First-principles data

When K4H2ClBr (P2/m) (at 8 GPa) is calculated with GW (G0W0 from r²SCAN), the theoretical smallest direct gap is 7.344 eV. When AuYS2 (R-3m) is calculated with DD-r²SCANH, the theoretical smallest direct gap is 3.921 eV.